Calculated properties

Crystal; System; Functional; Remark; Result
Si(100)-(2×1), with one H on each dimer atom; "etch step (*Si)2(*SiH)GeH + F2(g) → (*Si)2GeHF + *SiHF (F2 breaking the Ge-Si dimer bond; Ge in place of the reacting Si atom), 1.18 nm² cell"; r2SCAN+rVV10; -; "length of the newly formed Ge-F bond in the product 1.77 Å; length of the newly formed Si-F bond in the product 1.60 Å"
β-Si3N4(0001) slab capped with 6.0 NH2/nm² and 6.0 NH/nm²; "etch step (*N)2(*NH)Ge(NH2) + HF(g) + H2O(g) → (*N)2(*NH)GeF + H2O(g) + NH3(g) (HF replacing NH2, with H2O as the proton's relay; Ge in place of the reacting Si atom), in-plane cell area of 1.50 nm²"; r2SCAN+rVV10; -; length of the newly formed Ge–F bond in the product 1.76 Å
F-terminated Si0.5Ge0.5(100)-(2×1) surface with one F per dimer atom; "etch step (*Si)2GeF2 + F(g) → (*Si)GeF3 + *Si• (F• breaking the Ge-Si back bond, from the Ge side; once the site has reacted with 1 F2), site with one Ge atom initially bonded to two F (1.72, 1.77 Å) and two Si (2.39, 2.40 Å), 1.22 nm² surface cell"; r2SCAN+rVV10; "one random arrangement of the alloy; the path was followed in a higher electronic state"; length of the newly formed Ge-F bond in the product 1.73 Å
(111)-oriented germanium in which every top surface atom carries one F atom; "etch step (*Ge)2GeF2 + HF(g) → (*Ge)GeF3 + *GeH (HF breaking the Ge-Ge back bond; once the site has reacted with 1 F2), in-plane cell area of 1.25 nm²"; r2SCAN+rVV10; "an adsorbed atom starts beneath the surface; other bonds change too"; "length of the newly formed Ge–F bond in the product 1.73 Å; length of the newly formed Ge–H bond in the product 1.51 Å"